Computed values

When Cr3Si-type Nb₃Si ((111) in-plane biaxial strain of -1.2%) is calculated with DFT (LDA), the density of states within about 0.2 eV of the Fermi level is 1.241 states/eV per atom, the energy relative to the unstrained cell is 4.622 meV/atom and the mean in-plane stress, positive in tension is -3.939 GPa.
When HfFe₂In in #123 (with the lattice vectors of TiFe₂In) is calculated with WC, the density of states within about 0.2 eV of the Fermi level is 0.960 states/eV per atom, the mean Fermi velocity is 1.823 10⁵ m/s, the spin polarisation near the Fermi level is -79.84 % and the largest spin moment on one atom is 0.595 μB.